Simulation summary

r2SCAN predicts that berthierite (FeSb2S4) has a splitting between the top valence band and the next same-spin band of 0.00 eV.